| Compound | System | Functional | Remark | Average cation–NH bond length for 3-fold coordinated NH on the negative polar surface [angstrom] | avg. Bader partial charge of NH (bound to 3 cations, negative polar surface) [e] |
|---|---|---|---|---|---|
| 6-cation-layer free-standing (0001) slab of hexagonal wurtzite GaN (P63mc) | 2×2 periodicity, ion pairs adsorbed at 4 per 35 Å², NH$_{2}$⁻ on the positive side and H⁺ on the negative side | r2SCAN+rVV10 | not checked against measurements | 1.95 | -1.16 |